DFT results

When orthorhombic intermetallic ZrAgAl (Cmcm) is calculated with r²SCAN (remark: metallic, and in good metals electrons carry most of the heat), the Pugh ratio (K/G) is 2.22, the longitudinal sound velocity is 5.13 km/s, the transverse sound velocity is 2.72 km/s, the average elastic wave velocity v$_m$ is 3.04 km/s, the Debye temperature T$_D$ is 343 K and the minimum lattice thermal conductivity is 0.84 W/m·K.